* Co8Ir2Ni (space group C2/m, #12): PET-OMat-S (machine-learned potential) shear modulus (Hill average) 98.32 GPa, Young's modulus (Hill average) 246.4 GPa, Poisson's ratio (Hill average) 0.253, longitudinal speed of sound in a polycrystal 5.000 km/s, transverse speed of sound in a polycrystal 2.875 km/s, elastic Debye temperature 419.8 K
* Ag3AuS6 (space group P1, #1): GGA-PBEsol shear modulus (Hill average) 11.19 GPa, Young's modulus (Hill average) 30.86 GPa, Poisson's ratio (Hill average) 0.379, longitudinal speed of sound in a polycrystal 3.108 km/s, transverse speed of sound in a polycrystal 1.372 km/s, elastic Debye temperature 170.1 K
* PdZn (space group Pmmn, #59): SevenNet-l3i5 (machine-learned potential) shear modulus (Hill average) 25.39 GPa, Young's modulus (Hill average) 70.75 GPa, Poisson's ratio (Hill average) 0.394, longitudinal speed of sound in a polycrystal 3.901 km/s, transverse speed of sound in a polycrystal 1.635 km/s, elastic Debye temperature 223.1 K
* Al2CuNi2Rh (space group Amm2, #38): MACE-MPA-0 (machine-learned potential) shear modulus (Hill average) 62.49 GPa, Young's modulus (Hill average) 165.4 GPa, Poisson's ratio (Hill average) 0.323, longitudinal speed of sound in a polycrystal 5.673 km/s, transverse speed of sound in a polycrystal 2.899 km/s, elastic Debye temperature 415.9 K
* RuRhP (space group F-43m): PET-OMat-S (machine-learned potential) shear modulus (Hill average) 73.30 GPa, Young's modulus (Hill average) 199.6 GPa, elastic constant C11 461.5 GPa, elastic constant C12 129.4 GPa, elastic constant C44 39.32 GPa, Poisson's ratio (Hill average) 0.361
* ordered Mg0.5Cd0.5MnTe2 (space group R3m, #160): GGA-PBEsol (remark: not the ground state) shear modulus (Hill average) 11.59 GPa, Young's modulus (Hill average) 31.73 GPa, elastic constant C11 59.51 GPa, elastic constant C12 33.45 GPa, elastic constant C13 29.09 GPa, elastic constant C33 60.43 GPa
* Al9Cu4Ni2 (space group P-3m1, #164): PET-OMat-S (machine-learned potential) shear modulus (Hill average) 65.15 GPa, Young's modulus (Hill average) 164.2 GPa, elastic constant C11 202.0 GPa, elastic constant C12 83.33 GPa, elastic constant C13 51.35 GPa, elastic constant C33 250.0 GPa
* AsBInP (space group Pmn21, #31): GGA-PBEsol shear modulus (Hill average) 55.43 GPa, Young's modulus (Hill average) 137.9 GPa, Poisson's ratio (Hill average) 0.244, Vickers hardness (empirical estimate) 8.370 GPa, longitudinal speed of sound in a polycrystal 5.639 km/s, transverse speed of sound in a polycrystal 3.281 km/s
* GaMg2O6V (space group R3, #146): SevenNet-l3i5 (machine-learned potential) shear modulus (Hill average) 57.75 GPa, Young's modulus (Hill average) 153.5 GPa, elastic constant C11 256.0 GPa, elastic constant C12 133.5 GPa, elastic constant C13 87.05 GPa, elastic constant C33 228.0 GPa
* sodium hexafluorotitanate (Na2TiF6) (space group P-31m, #162): GGA-PBEsol shear modulus (Hill average) 25.04 GPa, Young's modulus (Hill average) 63.62 GPa, elastic constant C11 72.29 GPa, elastic constant C12 26.83 GPa, elastic constant C13 35.19 GPa
* alpha-oxygen, C2/c starting geometry: rVV10 shear modulus (Hill average) 1.89 GPa, Young's modulus (Hill average) 5.06 GPa, largest spin moment on one atom 0.644 μB, energy relative to the C2/m structure -3.77 meV/atom, Poisson's ratio (Hill average) 0.343
* ordered Cs0.5Li0.5In2Bi (space group P3m1, #156): MACE-MPA-0 (machine-learned potential) shear modulus (Hill average) 3.57 GPa, Young's modulus (Hill average) 9.93 GPa, elastic constant C11 20.88 GPa, elastic constant C12 16.70 GPa, elastic constant C13 10.70 GPa, elastic constant C33 21.00 GPa